Calculated properties

- amorphous SiO$_2$ with 4.1 OH/nm², band of the O-H stretch of weakly hydrogen-bonded OH bonded to Hf and Si (one mode per cell) at the reacting site after the step O-H* + O-Hf(OMe)3* → (O)2Hf(OMe)2* + MeOH (earlier: Hf(OMe)4 monomer binds at O-H and loses OMe as MeOH), 1.5 nm² supercell: r2SCAN+rVV10 (remark: not checked against measurements; one small patch, and a learned potential made the glass; the product may have lower forms) infrared intensity per cell for polarization perpendicular to the surface 23 km/mol